Simulation summary

DFT (PBE) gives 3R-MoS2 (R3m) (-2% biaxial strain in the (0001) plane) a computed electronic band gap of 0.8 eV.
HSE06@PBE predicts that vacancy-ordered double perovskite Rb2SnBr6 (Fm-3m) (at 3 GPa) has a computed electronic band gap of 1.8 eV.
DFT (PBEsol) predicts that Cs$_{2}$AgYCl$_{6}$ (Fm$\bar{3}$m) (+2% biaxial strain in the (001) plane) has a computed electronic band gap of 3.5 eV.
HSE06 hybrid DFT predicts that In8P3As5 (Amm2) (Amm2 order with 42% unlike pairs) has a computed electronic band gap of 0.7 eV.
HSE06@PBE predicts that NaSb$_{2}$NbO$_{6}$ (P4mm) (at 2 GPa) has a computed electronic band gap of 1.6 eV.
DFT-LDA predicts that In$_{7}$GaAs$_{8}$ (Pm) has a computed electronic band gap of 0.0 eV.
TPSS predicts that TiCo$_{6}$Ge$_{6}$ (P6/mmm) (-1% biaxial strain in the (11-20) plane) has a computed electronic band gap of 0.0 eV.
GW (G0W0@PBEsol) predicts that anatase-type SnO$_{2}$ has a computed electronic band gap of 3.1 eV. In experiments on SnO2 (rutile, P42/mnm), the band gap is 3.7 eV (0 K).
TASK predicts that B20 CoSi (P2$_{1}$3) (-1% uniaxial strain along [001]) has a computed electronic band gap of 0.0 eV.
AM05 predicts that ordered GeS0.25Se0.25Te0.5 (Pm, #6) (remark: doubtful: so small a gap may close between the k-points) has a computed electronic band gap of 0.0 eV.
HSE06@PBE predicts that 2H-SiC (P63mc) has a computed electronic band gap of 3.2 eV. When it is measured, the band gap is 3.3 eV (2H, indirect).
DFT (PBE) gives Zn$_{2}$InAl$_{3}$O$_{8}$ (Cm) (-4.5% biaxial strain in the (010) plane, other dimensions held) a computed electronic band gap of 2.5 eV.
DFT (PBE) gives TbZn$_{2}$Ga (Fm$\bar{3}$m) a computed electronic band gap of 0.0 eV.
HSE06 hybrid DFT predicts that SiGe (Cm) has a computed electronic band gap of 1.1 eV. In experiments on Si0.5Ge0.5 (alloy, amorphous), the optical gap is 1.43 eV (film, hydrogenated a-Si,Ge:H, about 50 at.% Ge, magnetron sputtered, Tauc plot).
DFT (PBEsol) gives zinc-blende BP (-1.5% uniaxial strain along [111]) a computed electronic band gap of 1.0 eV. In the lab, unstrained BP (adamantine, F-43m) shows a band gap of 2.0 eV (300 K).
DFT (PBE) gives SnSi$_{3}$C$_{4}$ (P3m1) (+0.75% biaxial strain in the (0001) plane) a computed electronic band gap of 1.2 eV.